| compound | system | method | energy difference ΔE with respect to the unstrained lattice [meV/atom] | ⟨σ$_{∥}$⟩ (tension positive) [GPa] |
|---|---|---|---|---|
| Pt | +0.5% biaxial strain in the (110) plane | PET-OMAD-S (machine-learned potential) | 0.567 | 1.229 |